Computed values

Ca3V2O8 (space group No. 14) / HSE06 / magnetic moment 0.00 μ_B/atom